Calculated properties

Cd2HfSnO6 in Cm was studied in PW91 (remark: doubtful: it includes the strain energy of another functional's geometry), where its enthalpy of mixing ΔH_mix from the C2/m end members CdSnO3 and CdHfO3 equals 6.102 meV atom⁻¹.